r2SCAN on HSE06 geometries run on monoclinic InGaZnO₄ in P2/m, In monovacancy adjacent to an O monovacancy, Ga and Zn ordered in rows, charge 0, spin 1/2, on the In site with 6 O at a mean 2.19 Å and the O site with 3 In and 1 Zn at a mean 2.12 Å, about Cs symmetry, nucleus: In with 6 O at 2.12 to 2.28 Å, 3.99 Å from the atom with the most spin, mean of 2 alike (remark: the isotropic part lacks core polarization) finished: indium-115 isotropic HFC constant = -8.32 MHz, ¹¹⁵In dipolar hyperfine coupling T (A∥ = A_iso + 2T) = 0.21 MHz
HSE06 hybrid DFT run on bixbyite In₂O₃ in Ia3̄, In monovacancy adjacent to an O monovacancy, charge 0, spin 1/2, on the In site with 6 O at a mean 2.19 Å, about C1 symmetry, nucleus: In with 6 O at 2.05 to 2.28 Å, 2.28 Å from the atom with the most spin (remark: this charge is never the stable one; the isotropic part lacks core polarization) finished: indium-115 isotropic HFC constant = -54.0 MHz, ¹¹⁵In dipolar hyperfine coupling T (A∥ = A_iso + 2T) = -2.12 MHz
DD-PBE0 on HSE06 geometries run on alpha-Al₂O₃ in R3̄c, In incorporated on the Al sublattice, charge +1, spin 1/2, about C1 symmetry, nucleus: In with 6 O at 1.99 to 2.37 Å, part of the defect, 2.37 Å from the atom with the most spin (remark: the isotropic part lacks core polarization) finished: indium-115 isotropic HFC constant = -161 MHz, ¹¹⁵In dipolar hyperfine coupling T (A∥ = A_iso + 2T) = 4.71 MHz
HSE06 hybrid DFT run on InP, In monovacancy adjacent to a P monovacancy, charge -1, spin 1/2, about C3v symmetry, nucleus: In with 4 P at 2.56 to 2.58 Å, 4.01 Å from the atom with the most spin, mean of 6 alike (remark: this charge is never the stable one; the isotropic part lacks core polarization) finished: indium-115 isotropic HFC constant = 37.7 MHz, ¹¹⁵In dipolar hyperfine coupling T (A∥ = A_iso + 2T) = 2.35 MHz
r2SCAN on HSE06 geometries run on monoclinic HfO₂ in P2₁/c, In incorporated on the Hf sublattice, charge +1, spin 1, about C1 symmetry, nucleus: In with 7 O at 2.08 to 2.50 Å, part of the defect, 2.21 Å from the atom with the most spin (remark: a lower, rearranged state exists; the isotropic part lacks core polarization) finished: indium-115 isotropic HFC constant = -105 MHz, ¹¹⁵In dipolar hyperfine coupling T (A∥ = A_iso + 2T) = 1.51 MHz
HSE06 hybrid DFT run on diamond cubic Si in Fd-3m, In on Si's site next to interstitial O, charge 0, spin 1/2, about Cs symmetry, nucleus: In with 4 Si at 2.51 to 2.65 Å, part of the defect, 2.65 Å from the atom with the most spin (remark: the isotropic part lacks core polarization) finished: indium-115 isotropic HFC constant = -174 MHz, ¹¹⁵In dipolar hyperfine coupling T (A∥ = A_iso + 2T) = 95.0 MHz